First-principles data

1. barium lutetium magnesium oxide (BaLu₂MgO₅) (Immm): hybrid DFT (HSE06) calculated least direct gap 4.42 eV, density 8.24 g/cm³
2. Sc3Ni2In4 (P-6): DFT (r2SCAN) shear modulus 56 GPa, Young's modulus 141 GPa